First-principles data

DFT (r2SCAN) run on Pd5Ag6Sb (space group P4/mmm) finished: bulk modulus = 131 GPa
hybrid DFT (HSE06) run on TiGe2O6 (space group #136) finished: formation enthalpy = -2.16 eV atom⁻¹
DFT (r2SCAN) run on KPa2ZrP4 (space group #166) finished: bulk modulus = 75 GPa
LDA against the same structure relaxed again run on B8 BaO, compare: structure finished: LDA energy above the lower-energy polymorph in the trial report = -9 meV atom⁻¹